Simulation summary

When the reaction MoO2Cl2(g) + 3/2 N2H4(g) → Mo(s) + 3/2 N2(g) + 2 HCl(g) + 2 H2O(g) is calculated with CCSD(T) with measured sublimation enthalpies, the reaction enthalpy at 298 K is -2.18 eV. We ran ωB97M-V with measured sublimation enthalpies on the reaction Ru(acac)2(CO)2(g) + 18 O3(g) → Ru(s) + 12 CO2(g) + 7 H2(g) + 18 O2(g) (acac: acetylacetonate) (remark: this method missed its lab check) and found that its reaction enthalpy at 298 K is -70.81 eV. When the reaction 5/2 [Al(N(CH3)2)3]2(g) + TiF4(g) → TiAl(s) + 4 AlF(g) + 15/2 HN(CH3)2(g) + 15/2 CH3NCH2(g) is calculated with ωB97M-V with measured sublimation enthalpies and rev-vdW-DF2's formation energy of the solid (remark: this method missed its lab check), the reaction enthalpy at 298 K is 22.40 eV. We ran CCSD(T) with measured sublimation enthalpies and rev-vdW-DF2's formation energy of the solid on the reaction 6 Al(CH3CH(CH2)CH3)3(g) + Ru(CO)4(g) → RuAl6(s) + 9 CH3CH(CH3)CH3(g) + 9 CH3C(CH2)CH3(g) + 4 CO(g) and found that its reaction enthalpy at 298 K is -1.53 eV. We ran ωB97M(2) with measured sublimation enthalpies and rev-vdW-DF2's formation energy of the solid on the reaction Ni(acac)2(g) + Si2H6(g) → NiSi2(s) + 3 C2H2(g) + 4 CO(g) + 7 H2(g) (acac: acetylacetonate) (remark: the same calculation in ωB97M-V missed its lab check) and found that its reaction enthalpy at 298 K is 9.29 eV. When the reaction Ti(CH3)2Cp2(g) + 2 SiH3CH3(g) → TiSi2(s) + 14/5 CpH(g) + 28/5 H2(g) is calculated with CCSD(T) with measured sublimation enthalpies and rev-vdW-DF2's formation energy of the solid, the reaction enthalpy at 298 K is 2.43 eV. When the reaction 4 Al(CH3)3(g) + 1/2 [ScI3]2(g) → Al3Sc(s) + AlI3(g) + 6 C2H6(g) is calculated with ωB97M-V with measured sublimation enthalpies and rev-vdW-DF2's formation energy of the solid (remark: this method missed its lab check), the reaction enthalpy at 298 K is -2.55 eV. When the reaction Ir(acac)3(g) + 3/2 BH3(g) → Ir(s) + 3/2 BH2OC(CH3)(CHC(CH3)(O))(g) + 3/2 Hacac(g) (Hacac: acetylacetone (enol), acac: acetylacetonate) is calculated with ωB97M(2) with measured sublimation enthalpies (remark: the same calculation in ωB97M-V missed its lab check), the reaction enthalpy at 298 K is -2.98 eV. We ran ωB97M-V with measured sublimation enthalpies and rev-vdW-DF2's formation energy of the solid on the reaction Ni(CO)4(g) + SiH3CH3(g) → NiSi(s) + 4 CO(g) + H2(g) + CH4(g) (remark: this method missed its lab check) and found that its reaction enthalpy at 298 K is -0.60 eV. When the reaction Rh(Me-amd)(CO)2(g) + 9/4 O2(g) → Rh(s) + 2 CO2(g) + 2 HCN(g) + 2 CO(g) + 3 H2(g) + 1/2 H2O(g) (Me-amd: N,N'-dimethylacetamidinate) is calculated with CCSD(T) with measured sublimation enthalpies, the reaction enthalpy at 298 K is -6.73 eV. We ran ωB97M-V with measured sublimation enthalpies and rev-vdW-DF2's formation energy of the solid on the reaction NbCp(CO)4(g) + 2 SiH3N(CH3)2(g) → NbSi2(s) + 2 CH3NCH2(g) + 5/3 CH3CCH(g) + 4 CO(g) + 19/6 H2(g) (remark: this method missed its lab check) and found that its reaction enthalpy at 298 K is 4.65 eV. When the reaction Pt(CH3)2(cod)(g) + 1/2 Si2Cl6(g) → PtSi(s) + CH2CHCCH(g) + 1/2 C2H4(g) + 3/2 C2H2(g) + 2 CH3(g) + 3 HCl(g) (cod: 1,5-cyclooctadiene) is calculated with CCSD(T) with measured sublimation enthalpies and rev-vdW-DF2's formation energy of the solid, the reaction enthalpy at 298 K is 9.22 eV. When the reaction 3 Ir(CH2CHCH2)(CO)3(g) + SiH2Cl2(g) → Ir3Si(s) + 3/2 CH3CHCH2(g) + 3/2 CH2CCH2(g) + 9 CO(g) + 2 HCl(g) is calculated with ωB97M(2) with measured sublimation enthalpies and rev-vdW-DF2's formation energy of the solid (remark: the same calculation in ωB97M-V missed its lab check), the reaction enthalpy at 298 K is 6.86 eV. We ran ωB97M-V with measured sublimation enthalpies and rev-vdW-DF2's formation energy of the solid on the reaction Ti(N(CH3)2)4(g) + 13 AlH(CH3)2(g) → Al3Ti(s) + 4 Al(N(CH3)2)(CH3)2(g) + 6 Al(CH3)3(g) + 13/2 H2(g) (remark: this method missed its lab check) and found that its reaction enthalpy at 298 K is -7.74 eV. We ran ωB97M-V with measured sublimation enthalpies and rev-vdW-DF2's formation energy of the solid on the reaction Ir(acac)3(g) + AlH3(N(CH3)3)(g) → IrAl(s) + 6 C2H4(g) + 3 HCHO(g) + HCN(g) + 2 CO(g) + H2O(g) (acac: acetylacetonate) (remark: this method missed its lab check) and found that its reaction enthalpy at 298 K is 6.43 eV. We ran CCSD(T) with measured sublimation enthalpies and rev-vdW-DF2's formation energy of the solid on the reaction MoCl4(g) + 3 SiH4(g) → MoSi2(s) + SiCl4(g) + 6 H2(g) and found that its reaction enthalpy at 298 K is -5.77 eV. We ran ωB97M-V with measured sublimation enthalpies and rev-vdW-DF2's formation energy of the solid on the reaction 6 Pt(CH2CHCH2)2(g) + 5 SiH3N(CH3)2(g) → Pt6Si5(s) + 12 CH3CHCH2(g) + 4 HN(CH3)2(g) + CH3NCH2(g) (remark: this method missed its lab check) and found that its reaction enthalpy at 298 K is -19.15 eV. We ran ωB97M(2) with measured sublimation enthalpies and rev-vdW-DF2's formation energy of the solid on the reaction 3 Ir(CH2CHCH2)(CO)3(g) + 5 SiH3N(CH3)2(g) → Ir3Si5(s) + 3 CH3CHCH2(g) + 5 CH3NCH2(g) + 9 CO(g) + 17/2 H2(g) (remark: the same calculation in ωB97M-V missed its lab check) and found that its reaction enthalpy at 298 K is 5.52 eV. We ran CCSD(T) with measured sublimation enthalpies and rev-vdW-DF2's formation energy of the solid on the reaction 2 NiCp2(g) + SiH3N(CH3)2(g) → Ni2Si(s) + 4 CpH(g) + CH3NCH2(g) and found that its reaction enthalpy at 298 K is -0.79 eV. We ran ωB97M-V with measured sublimation enthalpies and rev-vdW-DF2's formation energy of the solid on the reaction Ru(acac)3(g) + 1/2 Si2H6(g) → RuSi(s) + 3 CH3CHO(g) + 3 C2H4(g) + 3 CO(g) (acac: acetylacetonate) (remark: this method missed its lab check) and found that its reaction enthalpy at 298 K is 2.50 eV. We ran ωB97M(2) with measured sublimation enthalpies and rev-vdW-DF2's formation energy of the solid on the reaction 31/2 [NiCl2]2(g) + 7 H2(g) + 12 SiH4(g) → Ni31Si12(s) + 62 HCl(g) (remark: the same calculation in ωB97M-V missed its lab check) and found that its reaction enthalpy at 298 K is -34.50 eV. When the reaction WF6(g) + 3/2 SiH2Cl2(g) → W(s) + 3/2 SiF4(g) + 3 HCl(g) is calculated with ωB97M-V with measured sublimation enthalpies (remark: this method missed its lab check), the reaction enthalpy at 298 K is -3.88 eV. We ran ωB97M-V with measured sublimation enthalpies and rev-vdW-DF2's formation energy of the solid on the reaction Ta(N(CH3)2)5(g) + 4 SiH3Cl(g) → TaSi2(s) + 2 SiH2Cl2(g) + 5 CH3NCH2(g) + 13/2 H2(g) (remark: this method missed its lab check) and found that its reaction enthalpy at 298 K is 4.23 eV.